Calculated properties

Q: What does PET-MAD-S 1.6 (machine-learned potential) give for a substitutional Pb impurity at the Mg site (Pb_Mg) (site 2 of 3) in CaMg5Pt6 (space group Cmmm, orthorhombic) (on 1 of 15 sublattice sites)?
A: The substitution energy is 1.51 eV.

Task: estimate the GGA-PBEsol result for Al2CGa(10-10) (space group P6_3/mmc, hexagonal) (10.6 Å thick).
Answer: surface energy 1.53 J/m2

Q: What does r²SCAN give for a substitutional Gd impurity at the Ba site (Gd_Ba) (10-fold site) in BaIrO3 (space group C2/c, monoclinic) (on 1 of 6 sublattice sites)?
A: The density of states within about 0.4 eV of the Fermi level is 0.457 states/eV per atom, the spin polarisation near the Fermi level is -31.15 %, the net spin moment of the cell is 11.72 μB and the largest spin moment on one atom is 6.756 μB.

Q: What does SG4 give for In7GaAl2P6As4 (space group C2)?
A: The mean electron mass is 0.06 m_e.

Task: estimate the r2SCAN+rVV10 result for Co substituting for Cu (next to 3 Au, 5 In and 6 Ni) in Ni5AuCu2In4 (space group P3m1) (1 in 6).
Answer: density of states within about 0.4 eV of the Fermi level 0.511 states/eV per atom, spin polarisation near the Fermi level -8.19 % and largest spin moment on one atom 1.845 μB

Task: estimate the r²SCAN result for the (100) surface of TaNb8 (space group I4/mmm) (19.6 Å film).
Answer: surface energy 2.44 J/m2

Task: estimate the HSE result for a substitutional Zn impurity at the Al site (Zn_Al) in ordered Hf0.5Ti0.5Al2 (space group F-43m, cubic) (on 1 of 32 sublattice sites) (remark: doubtful: it includes the strain energy of another functional's geometry).
Answer: substitution energy 0.02 eV

Task: estimate the HSE result for ordered Cs0.75Rb0.25Se3 (space group P1, triclinic).
Answer: volume 37.3 Å³/atom

Task: estimate the r2SCAN+SOC result for Ni substituting for Au in CuAuO2 (space group I4122) (1 in 8).
Answer: density of states within about 0.4 eV of the Fermi level 0.477 states/eV per atom

Task: estimate the r2SCAN+SOC result for AuZn5(10-10) (space group P-62m, hexagonal) (12.4 Å thick).
Answer: work function 3.87 eV

Task: estimate the GGA-PBEsol result for Cu2DySi2(100) (space group I4/mmm, tetragonal) (3.9 Å thick).
Answer: mean distance to the nearest neighbour 2.444 Å, distance between the film's outermost nuclei 2.203 Å and shortest distance between two atoms 2.329 Å

Q: What does GGA-PBEsol give for a substitutional Pb impurity at the Ta site (Pb_Ta) in SnTa3 (space group Pm-3n, cubic) (on 1 of 24 sublattice sites)?
A: The substitution energy is 1.61 eV.